{"compound": "BAs", "space_group": "#216", "system": "glide on (111) with slip vector 1/2[1-10], on the shuffle plane, electron density ne = 10×10²⁰ /cm³ (free carriers)", "method": "DFT (r2SCAN)", "remark": "not checked against measurements", "γ_usf, relaxed parallel as well as perpendicular to the slip plane [mJ/m²]": 2460, "normalised shear displacement at the peak of the γ-line, relaxed laterally and along the normal": 0.5}
{"compound": "Al3Sc", "space_group": "Pm-3m", "system": "slip by 1/2[1-10] on (111), between atomic planes 2.43 Å apart, under 3% tensile strain along the plane's normal, counting the work against that constant stress", "method": "DFT (r2SCAN)", "remark": "not checked against measurements", "unstable stacking energy, atoms relaxed only perpendicular to the fault plane [mJ/m²]": 840, "position of the unstable stacking fault as a fraction of the slip vector (normal relaxation only)": 0.6, "ideal shear strength (atoms relaxed only normal to the slip plane) [GPa]": 8.24, "generalised stacking fault energy at complete slip, with relaxation restricted to the normal direction [mJ/m²]": 480}
{"compound": "Be", "space_group": "#194", "system": "glide on (11-22) with slip vector 1/3[-1-123]", "method": "DFT (r2SCAN)", "remark": "not checked against measurements", "unstable stacking energy, atoms relaxed only perpendicular to the fault plane [mJ/m²]": 2129, "position of the unstable stacking fault as a fraction of the slip vector (normal relaxation only)": 0.69, "ideal shear strength (atoms relaxed only normal to the slip plane) [GPa]": 28.20}
{"compound": "SiC", "space_group": "#186", "system": "glide on (0001) with slip vector 1/3[2-1-10], 4H polytype, shuffle set, free-hole concentration 10×10²⁰ cm⁻³", "method": "DFT (r2SCAN)", "remark": "not checked against measurements", "unstable stacking energy, atoms relaxed only perpendicular to the fault plane [mJ/m²]": 4208, "position of the unstable stacking fault as a fraction of the slip vector (normal relaxation only)": 0.5, "ideal shear strength (atoms relaxed only normal to the slip plane) [GPa]": 44.37}
{"compound": "MoSi2", "space_group": "#139", "system": "[100](011) slip, slip between atomic layers 0.97 Å apart, 2% in-plane biaxial tension", "method": "PBEsol on r2SCAN geometries", "remark": "not checked against measurements", "unstable stacking energy, atoms relaxed only perpendicular to the fault plane [mJ/m²]": 1913}
{"compound": "CoAl", "space_group": "#221", "system": "glide on (110) with slip vector 1/2[1-11], 2% in-plane biaxial tension (strain)", "method": "RPBE on r2SCAN geometries", "remark": "not checked against measurements", "unstable stacking energy, atoms relaxed only perpendicular to the fault plane [mJ/m²]": 1269, "generalised stacking fault energy at complete slip, with relaxation restricted to the normal direction [mJ/m²]": 1235}
{"compound": "InSb", "space_group": "#216", "system": "glide on (111) with slip vector 1/2[1-10], shuffle plane, 3% tension along the slip-plane normal, work done against that constant stress included", "method": "LDA on r2SCAN geometries", "remark": "not checked against measurements", "unstable stacking energy, atoms relaxed only perpendicular to the fault plane [mJ/m²]": 664}
{"compound": "AlAs", "space_group": "#216", "system": "glide on (111) with slip vector 1/6[11-2], glide-set plane, n-type with a carrier density of 2×10²⁰ cm^-3", "method": "PBEsol on r2SCAN geometries", "remark": "not checked against measurements", "unstable stacking energy, atoms relaxed only perpendicular to the fault plane [mJ/m²]": 1294, "generalised stacking fault energy at complete slip, with relaxation restricted to the normal direction [mJ/m²]": 23.7}
{"compound": "Cu3Pd", "space_group": "Pm-3m", "system": "slip by 1/2[110] on (001), between atomic planes 1.84 Å apart", "method": "PBEsol on r2SCAN geometries", "remark": "not checked against measurements", "unstable stacking energy, atoms relaxed only perpendicular to the fault plane [mJ/m²]": 889, "generalised stacking fault energy at complete slip, with relaxation restricted to the normal direction [mJ/m²]": -42.3}
{"compound": "Re", "space_group": "P63/mmc", "system": "slip by 1/3[2-1-10] on (0001)", "method": "LDA on r2SCAN geometries", "remark": "not checked against measurements", "γ_usf, relaxed parallel as well as perpendicular to the slip plane [mJ/m²]": 753}
{"compound": "NiSi", "space_group": "Pnma", "system": "slip by [001] on (010), between atomic planes 1.67 Å apart, axes b < a < c", "method": "RPBE on r2SCAN geometries", "remark": "not checked against measurements", "unstable stacking energy, atoms relaxed only perpendicular to the fault plane [mJ/m²]": 1662}
{"compound": "NbSi2", "space_group": "P6222", "system": "slip by [0001] on (01-10), between atomic planes 0.66 Å apart", "method": "RPBE on r2SCAN geometries", "remark": "not checked against measurements", "unstable stacking energy, atoms relaxed only perpendicular to the fault plane [mJ/m²]": 2839}